{"formula": "Cu2TlSe2", "sg": "I4/mmm", "xc": "r2SCAN+rVV10", "density [g/cm³]": 7.85, "energy above competing phases [meV/atom]": -49, "cohesive energy [eV/atom]": 3.51, "states at Fermi level [per eV per atom]": 0.43}
{"formula": "ZnAl2Se4", "sg": "P-42c", "experimental value": "ZnAl2Se4 (chalcopyrite type, I-4): density 4.37 g/cm³", "xc": "DFT-r2SCAN", "density [g/cm³]": 3.64, "energy above competing phases [meV/atom]": 90, "cohesive energy [eV/atom]": 3.58}
{"formula": "NbRh2NaO6", "sg": "R-3", "xc": "DFT-r2SCAN", "density [g/cm³]": 5.82, "energy above competing phases [meV/atom]": 119, "cohesive energy [eV/atom]": 5.24}
{"formula": "Ga4O5", "sg": "Pnma", "xc": "DFT-r2SCAN", "density [g/cm³]": 5.50, "energy above competing phases [meV/atom]": 29, "cohesive energy [eV/atom]": 4.76}
{"formula": "BiIn2Au", "sg": "P-3m1", "xc": "r2SCAN+rVV10", "density [g/cm³]": 10.14, "cohesive energy [eV/atom]": 3.10, "states at Fermi level [per eV per atom]": 0.354}
{"formula": "In6B", "sg": "P1", "xc": "DFT-r2SCAN", "density [g/cm³]": 6.44, "cohesive energy [eV/atom]": 2.90, "states at Fermi level [per eV per atom]": 0.22}
{"formula": "RuScN", "sg": "P4/mmm", "xc": "DFT-r2SCAN", "density [g/cm³]": 7.20, "energy above competing phases [meV/atom]": 232, "cohesive energy [eV/atom]": 6.26, "states at Fermi level [per eV per atom]": 0.21}
{"formula": "PbYSr2N", "sg": "P4/mmm", "xc": "r2SCAN+rVV10", "density [g/cm³]": 6.22, "energy above competing phases [meV/atom]": 252, "cohesive energy [eV/atom]": 4.22, "states at Fermi level [per eV per atom]": 0.09}
{"formula": "TiMnCa2Sr2Ge2O12", "sg": "P1", "xc": "DFT-r2SCAN", "density [g/cm³]": 5.28, "energy above competing phases [meV/atom]": 52, "cohesive energy [eV/atom]": 5.60}